compound	space group	system	theory	remark	result	observed
SrZn₂P₂	P-3m1, no. 164	As atom occupying a P lattice site (As_P), substituted fraction x = 1/12	DFT (PBEsol)	-	substitutional energy 0.2 eV	-
YNbO4	P21	-	DFT (PBE)	doubtful: it includes the strain energy of another functional's geometry	E_form -3.1 eV/atom	-
WCuAl₄	Cmme, no. 67	-	optB86b-vdW	-	density of states within about 0.4 eV of the Fermi energy 0.455 states/eV per atom	-
germanium(II) sulfide	-	Br atom occupying a S lattice site (Br_S) in a sheet, substituted fraction x = 1/16	DFT (PBEsol)	doubtful	net spin magnetisation per cell 0.497 Bohr magnetons; maximum site-projected spin moment 0.052 Bohr magnetons	-
3R-tungsten disulphide	R3m, no. 160	two-dimensional (2D) nanosheet, number of layers: 1	DFT-LDA	-	electron affinity 3.9 eV	-
Nb2VCN2	I4/mmm	(110) surface, 4.3 Å film	DFT (r2SCAN)	-	average nearest-neighbour interatomic distance 2.101 angstrom; extent of the slab's atomic coordinates along the surface normal 2.534 angstrom; shortest interatomic distance 2.077 angstrom	-
GaAlAs₂	Pmn2₁, no. 31	(1 0 0)-oriented surface, t_film = 6.1 Å	DFT-LDA	-	IP 5.5 eV	-
MgAg₂La	Fm-3m, no. 225	-	DFT (PBEsol)	-	a-axis lattice constant 7.136 angstrom; mass density 6.928 g/cm3; average nearest-neighbour interatomic distance 3.090 angstrom; shortest interatomic distance 3.090 angstrom	-
LiZn	Pm-3m, no. 221	(1 1 0)-oriented surface, t_film = 10.7 Å	revPBE	doubtful: it includes the strain energy of another functional's geometry	specific surface energy 0.6 J m⁻²	-
Mo₄SSe₇	Cm, no. 8	-	DFT (PBEsol)	-	harmonic mean of the directional hole effective masses 0.898 m_0	-
SrAg₄SbBi	R3m, no. 160	Hg atom occupying an Ag lattice site (Hg_Ag) (next to 9 Ag, 1 Bi, 3 Sb and 1 Sr), substituted fraction x = 1/16	DFT (PBEsol)	-	density of states within about 0.4 eV of the Fermi energy 0.219 states/eV per atom	-
Ti2Pt2GeSi	P-4m2	neutral Pt-on-Ge antisite, under -0.75% of biaxial strain in the (001) plane, 48-atom cell, from the pure elements	DFT (PBE)	doubtful: it includes the strain energy of another functional's geometry	formation energy E_f 2.4 eV	-
tetragonal potassium hydrogen fluoride	-	(1 0 0)-oriented surface, t_film = 14.0 Å	PET-MAD-S 1.6 (machine-learned potential)	-	specific surface energy 0.3 J m⁻²	-
rutile TiO2	P42/mnm	(001) surface, 5.9 Å film	hybrid DFT (HSE06)	-	electron affinity 3.6 eV	TiO2 (rutile, P42/mnm): electron affinity = 4 eV (single crystal, vacuum-reduced n-type, derived using Au work function 4.9 eV, Au Schottky barrier height)
Al₂B₄P₅N	Cm, no. 8	-	PET-MAD-S 1.6 (machine-learned potential)	-	Hill-averaged shear modulus GH 113.4 GPa; polycrystalline Young's modulus (Hill) 273.3 GPa; highest phonon frequency at q = 0 for the cell used in the calculation 804.8 cm-1; enthalpy of mixing ΔH_mix from the P31m end members Al₆P₅N and B₆P₅N 95.17 meV/atom; VRH Poisson's ratio 0.205; hardness (Vickers, empirical estimate) 17.13 GPa	-
germanium(IV) nitride	I-43d, no. 220	neutral Cu interstitial (Cuᵢ), simulation box of 28 atoms	mBJ	-	computed largest energy gap near the Fermi level 2.824 eV; computed energy gap between occupied and unoccupied states 0.000 eV	-
AgTe₂Se	I4/mmm, no. 139	(1 0 0)-oriented surface, t_film = 5.8 Å	DFT (PBE)	-	computed band gap 0.0 eV	-
PtCu₄	R-3m, no. 166	(10-11)-oriented surface, t_film = 4.5 Å	DFT (PBEsol)	doubtful: the k-mesh, or the interpolation on it, may be too coarse	density of states within about 0.2 eV of the Fermi energy 0.415 states/eV per atom	-
Nb₂Br₇Cl	Cm, no. 8	-	vdW-DF-cx	-	E_form -1.5 eV/atom	-
HfZrSeS₃O₂	-	two-dimensional (2D) nanosheet, -2% in-plane biaxial strain	DFT (PBE)	doubtful	IP 5.0 eV	-
Ti₂HfCN₂	Imm2, no. 44	-	DFT (r2SCAN)	-	density of states within about 0.2 eV of the Fermi energy 0.358 states/eV per atom	-
Na₂TaNbO₆	R3, no. 146	-	DFT (PBEsol)	-	elastic modulus C44 53.54 GPa; highest phonon frequency at q = 0 for the cell used in the calculation 920.0 cm-1; VRH Poisson's ratio 0.277; longitudinal wave velocity of the polycrystalline aggregate 6.072 km/s; S-wave velocity of the polycrystalline material 3.371 km/s; Debye temperature from elastic constants 489.9 K	-
ZrPtSe4	-	sheet	DFT (PBE)	-	electron affinity 4.7 eV	-
ThSc₃As₄	Pm-3m, no. 221	-	DFT (PBEsol)	-	K0 94 GPa	-